Simulation summary

Li3MnNb4O12 in P1; DFT (r2SCAN); heat of formation -2.69 eV atom⁻¹
Sc$_{5}$ZrCo$_{4}$ in P4/mmm, No. 123; DFT (r2SCAN); ρ 5.33 g/cm3; formation energy with respect to competing phases 35 meV/atom; atomisation energy per atom 4.70 eV atom⁻¹; Fermi-level density of states 0.49 per eV per atom
AlAsO$_{4}$ in I$\bar{4}$, No. 82; r²SCAN+rVV10, harmonic; softest optical mode frequency at the Γ point (r2SCAN, negative for an unstable mode) 149 cm^-1; max. phonon frequency at q = 0 (r2SCAN, without NAC) 970 cm^-1; minimum r2SCAN phonon frequency at cell-doubling zone-boundary points (negative if imaginary) 40 cm^-1; largest imaginary phonon frequency (r2SCAN, given as negative, 0 if none) 0 cm^-1; highest lattice vibrational frequency from the r2SCAN meta-GGA 1030 cm^-1; mean vibrational frequency from the r²SCAN functional 469 cm^-1
SrGaAsO in P6$_{3}$mc, No. 186; DFT (r2SCAN); incompressibility 65 GPa